[RPBE//rev-vdW-DF2] CH₃CH(CH₃)OH adsorbate on Ru(0001) with an existing adlayer of 1.9 C5H4Me per nm², lateral cell area: 1.59 nm² (remark: the same calculation in rev-vdW-DF2 missed its lab check on clean surfaces; the clean surface's cell may differ in width): E_ads − E_ads(clean surface), positive if weaker = 0.22 eV
[RPBE//rev-vdW-DF2] CH₂OH adsorbate on Rh(111) precovered with acetylacetonate (acac) at an areal density of 1.3 nm⁻², 1.57 nm² cell, acac: acetylacetonate (remark: the same calculation in rev-vdW-DF2 missed its lab check on clean surfaces; the clean surface's cell may differ in width): E_ads − E_ads(clean surface), positive if weaker = 0.02 eV